With r2SCAN, we obtain for trigonal BaCa2O3 (space group P-3m1) an ε_s of 23. With r2SCAN, we obtain for HfW2O8 (space group C2/m) (remark: relaxed again to a c axis 8% longer than its try's) an ε_s of 14.